Simulation summary

compound; space group; method; result
SrPd7Sb2P2; C2/m, #12; r²SCAN; volume 19 Å³ per atom
Sr4PbO5; I4, #79; r2SCAN shifted to the HSE06 gap; "refractive index at long wavelengths 2.06; electronic permittivity 4.26; refractive index at 589 nm 2.14; birefringence at long wavelengths 0.017; birefringence at 589 nm 0.032; Abbe number 18"
Zr2CoNi; P21/m, #11; r²SCAN; "quadrupole coupling size (Ni) 14.7 MHz; highest NQR line (Ni) 7.49 MHz"
Hg3CrO5; Pca21, #29; r2SCAN+U; "electrons per atom (filled shells, Hg 5d) 9.8; band centre from the valence band top (filled shells, Hg 5d) -5.24 eV; electrons per atom (filled shells, Cr 3d) 3.9; band centre from the valence band top (filled shells, Cr 3d) -4.09 eV; electrons per atom (filled shells, O 2p) 4.8; band centre from the valence band top (filled shells, O 2p) -2.68 eV"
Pd3PtAg; C2/m, #12; r²SCAN; "plasma frequency 4.47 eV; rms Fermi velocity 3.38 ×10⁵ m/s; resistivity times mean free path 10.5 ×10⁻¹⁶ Ω m²; lowest plasma frequency 3.55 eV; highest plasma frequency 5.51 eV; resistivity times mean free path along best axis 6.80 ×10⁻¹⁶ Ω m²"
V2PdPt3; Cmmm, #65; r²SCAN; "nearest neighbours (V–Pt) 2.70 Å; nearest neighbours (Pd–Pt) 2.75 Å"
Hf2AuAl3; R-3m, #166; r²SCAN; "reflectance (450 nm) 47 %; reflectance (550 nm) 54 %; reflectance (633 nm) 53 %; reflectance (650 nm) 53 %"
K2PaI8; C2/m, #12; r2SCAN+rVV10; "field gradient Vzz (K) -1.89 ×10²¹ V/m²; field gradient's asymmetry (K) 0.80; quadrupole coupling size (K) 2.75 MHz; highest NQR line (K) 1.52 MHz"
Ce4AmO10; I4/mmm; HSE; calculated least direct gap 2.26 eV
Y2MgNiO6; P21/c, #14; r²SCAN; r2SCAN gap without the coupling 1.89 eV
Ni5RuZn4; P4/mmm, #123; r²SCAN; "field gradient Vzz (Ru) -1.10 ×10²¹ V/m²; field gradient's asymmetry (Ru) 0.00; quadrupole coupling size (Ru) 12.2 MHz; highest NQR line (Ru) 3.67 MHz"
Hf5VN6; C2/m, #12; r²SCAN; volume 11 Å³ per atom